First-principles data

r2SCAN+rVV10 gives PbO-SiO2 glass (49.3 mol% PbO, balance SiO2) (remark: a learned potential made the glass; this method failed its lab check; its conductivities tend to be low) an Allen-Feldman thermal conductivity at 100 K of 0.249 W m-1 K-1, an Allen-Feldman thermal conductivity at 150 K of 0.316 W m-1 K-1, an Allen-Feldman thermal conductivity at 200 K of 0.363 W m-1 K-1, an Allen-Feldman thermal conductivity at 250 K of 0.397 W m-1 K-1, an Allen-Feldman thermal conductivity at 400 K of 0.459 W m-1 K-1 and an Allen-Feldman thermal conductivity at 500 K of 0.481 W m-1 K-1.